tetragonal Ni₃Pd₆Sb in P4/nmm / r2SCAN (remark: the magnetic order is undecided) / max. atomic moment: 1.05 μ_B / magnetization: 0.00 T / abs(P(EF)): 0.00 % / energy of the lowest non-ferromagnetic order relative to the ferromagnetic state: -3.2 meV per magnetic atom
rhombohedral CuRu₃O₁₂ in R3c / r2SCAN+U (remark: the magnetic order is undecided) / max. atomic moment: 0.15 μ_B / magnetization: 0.04 T
monoclinic In₂WO₇ in C2/c / r2SCAN+rVV10 / max. atomic moment: 0.56 μ_B / magnetization: 0.00 T / energy of the lowest non-ferromagnetic order relative to the ferromagnetic state: -1 meV per magnetic atom
triclinic Ni₂NbO₅ in P1̄ / r2SCAN+U / max. atomic moment: 1.68 μ_B / magnetization: 0.00 T / energy of the lowest non-ferromagnetic order relative to the ferromagnetic state: -37 meV per magnetic atom
szomolnokite (FeSO₄·H₂O) / r2SCAN+U / max. atomic moment: 3.47 μ_B / magnetization: 0.00 T / energy of the lowest non-ferromagnetic order relative to the ferromagnetic state: -8 meV per magnetic atom
monoclinic MnVSe₃F in Cm / r2SCAN+rVV10 (remark: the magnetic order is undecided) / max. atomic moment: 4.04 μ_B / magnetization: 0.50 T / abs(P(EF)): 93 % / energy of the lowest non-ferromagnetic order relative to the ferromagnetic state: -1 meV per magnetic atom
monoclinic CaNi₃Se₄ in C2/m / r2SCAN / max. atomic moment: 1.28 μ_B / magnetization: 0.00 T / abs(P(EF)): 0.00 %
tetragonal TaVWCrAgAl in P4mm / r2SCAN / max. atomic moment: 2.92 μ_B / magnetization: 0.03 T / abs(P(EF)): 8 %
rhombohedral Mg₃IrO₆ in R3̄ / r2SCAN / max. atomic moment: 1.18 μ_B / magnetization: 0.00 T / energy of the lowest non-ferromagnetic order relative to the ferromagnetic state: -60 meV per magnetic atom
Li3Mg2Ni2RuO8 in Cmm2 / r2SCAN+U / max. atomic moment: 1.63 μ_B / magnetization: 0.00 T / energy of the lowest non-ferromagnetic order relative to the ferromagnetic state: -62 meV per magnetic atom
orthorhombic YIrO₄ in Pca2₁ / r2SCAN / max. atomic moment: 0.57 μ_B / magnetization: 0.00 T / energy of the lowest non-ferromagnetic order relative to the ferromagnetic state: -77.7 meV per magnetic atom
orthorhombic Mg₃Co₄Ge₃ in Cmcm / r2SCAN (remark: the magnetic order is undecided) / max. atomic moment: 1.78 μ_B / magnetization: 0.00 T / abs(P(EF)): 0.00 % / energy of the lowest non-ferromagnetic order relative to the ferromagnetic state: 0.0 meV per magnetic atom
rhombohedral Sc₂Mg₃Co₃ in R3̄m / r2SCAN (remark: the magnetic order is undecided) / max. atomic moment: 1.75 μ_B / magnetization: 0.28 T / abs(P(EF)): 29 % / energy of the lowest non-ferromagnetic order relative to the ferromagnetic state: 0.0 meV per magnetic atom
monoclinic Co₃Rh₅ in C2/m / PBEsol (remark: the magnetic order is undecided) / max. atomic moment: 1.91 μ_B / magnetization: 0.00 T / abs(P(EF)): 0.00 % / energy of the lowest non-ferromagnetic order relative to the ferromagnetic state: -2 meV per magnetic atom
monoclinic LuTiO₃ in Cc / r2SCAN+U / max. atomic moment: 0.67 μ_B / magnetization: 0.00 T / energy of the lowest non-ferromagnetic order relative to the ferromagnetic state: -3 meV per magnetic atom
monoclinic ZrTi₂O₅ in P2/c / r2SCAN+U / max. atomic moment: 0.66 μ_B / magnetization: 0.00 T / energy of the lowest non-ferromagnetic order relative to the ferromagnetic state: -19 meV per magnetic atom